Simulation summary

harmonic transition-state theory on optB88-vdW//rev-vdW-DF2 predicts that CH3O(ads) → CH3(ads) + O(ads) on the Mo(110) surface (remark: the same calculation in rev-vdW-DF2 missed its lab check on barriers; a stray imaginary mode, so a lower structure may lie near) has a log10 of the forward rate constant in s⁻¹ (200 °C) of 2.3, a log10 of the forward rate constant in s⁻¹ (300 °C) of 4.3, a log10 of the forward rate constant in s⁻¹ (400 °C) of 5.8 and a log10 of the backward rate constant in s⁻¹ (300 °C, per site at unit coverages) of -9.0.
harmonic transition-state theory on optB88-vdW//rev-vdW-DF2 gives the reaction Ru(C2H5)(Cp)* → Ru(C2H5)* + (Cp)* on Ru(10-11) (remark: the same calculation in rev-vdW-DF2 missed its lab check on barriers; the barrier may be far too high, as the path may not begin at the reactant's lowest pose) a log10 of the forward rate constant in s⁻¹ (200 °C) of 4.7, a log10 of the forward rate constant in s⁻¹ (300 °C) of 6.1, a log10 of the forward rate constant in s⁻¹ (400 °C) of 7.0 and a log10 of the backward rate constant in s⁻¹ (300 °C, per site at unit coverages) of 0.1.
harmonic transition-state theory on optB88-vdW//rev-vdW-DF2 predicts that H transfer from HCOOH* to hfac* to form Hhfac* and HCOO* on the Rh(111) surface (Hhfac: hexafluoroacetylacetone (enol), hfac: hexafluoroacetylacetonate) (remark: the same calculation in rev-vdW-DF2 missed its lab check on barriers; a lower minimum lies just before the saddle) has a log10 of the forward rate constant in s⁻¹ (200 °C, per site at unit coverages) of 13.0, a log10 of the forward rate constant in s⁻¹ (300 °C, per site at unit coverages) of 13.1 and a log10 of the forward rate constant in s⁻¹ (400 °C, per site at unit coverages) of 13.0.
harmonic transition-state theory on optB88-vdW//rev-vdW-DF2 predicts that the splitting of Si3H8* into SiH3SiH2* and SiH3* on the tetragonal WSi2(112) surface with silicon as the outermost layer (remark: the same calculation in rev-vdW-DF2 missed its lab check on barriers) has a log10 of the forward rate constant in s⁻¹ (200 °C) of 5.7, a log10 of the forward rate constant in s⁻¹ (300 °C) of 6.8, a log10 of the forward rate constant in s⁻¹ (400 °C) of 7.5, a log10 of the backward rate constant in s⁻¹ (300 °C, per site at unit coverages) of -5.2 and a log10 of the reaction probability per collision from the gas (300 °C) of -4.4.
harmonic transition-state theory on rev-vdW-DF2 predicts that CCHCH2CCCH2CH2CHO(ads) → CCHCH2CCCH2CH2CO(ads) + H(ads) on the Ir(211) surface (remark: this method missed its lab check on barriers) has a log10 of the forward rate constant in s⁻¹ (200 °C) of 9.7, a log10 of the forward rate constant in s⁻¹ (300 °C) of 10.3, a log10 of the forward rate constant in s⁻¹ (400 °C) of 10.8 and a log10 of the backward rate constant in s⁻¹ (300 °C, per site at unit coverages) of 4.1.
harmonic transition-state theory on r2SCAN+rVV10//rev-vdW-DF2 gives the reaction CH3C(N)NC(CH2)CHO* + O* → CH3C(N)NC(CH2)CO* + OH* on Cu(111) (remark: the same calculation in rev-vdW-DF2 missed its lab check on barriers) a log10 of the forward rate constant in s⁻¹ (200 °C, per site at unit coverages) of 3.4, a log10 of the forward rate constant in s⁻¹ (300 °C, per site at unit coverages) of 5.1, a log10 of the forward rate constant in s⁻¹ (400 °C, per site at unit coverages) of 6.3 and a log10 of the backward rate constant in s⁻¹ (300 °C, per site at unit coverages) of 3.8.
harmonic transition-state theory on RPBE//rev-vdW-DF2 predicts that MoO2Cl(ads) → MoO2(ads) + Cl(ads) on tetragonal MoSi2(110) (Mo/Si termination) (remark: the barrier may be too low, as DFT didn't follow the whole path; the saddle is mainly another motion than the bond's breaking) has a log10 of the forward rate constant in s⁻¹ (200 °C) of 3.4, a log10 of the forward rate constant in s⁻¹ (300 °C) of 5.0, a log10 of the forward rate constant in s⁻¹ (400 °C) of 6.2 and a log10 of the backward rate constant in s⁻¹ (300 °C, per site at unit coverages) of 4.6.
harmonic transition-state theory on RPBE//rev-vdW-DF2 predicts that the reaction AlH(CH3)2* → Al(CH3)2* + H* on Al-terminated θ-CuAl2(001) precovered with 2.2 acac per nm² (1.83 nm² cell, acac: acetylacetonate) (remark: the surface itself rearranges; the layer rearranges into a lower form than its reference; the layer has a lower arrangement that the search missed; counts from the reactant's rearranged layer) has a log10 of the forward rate constant in s⁻¹ (200 °C) of 8.0, a log10 of the forward rate constant in s⁻¹ (300 °C) of 8.9 and a log10 of the forward rate constant in s⁻¹ (400 °C) of 9.6.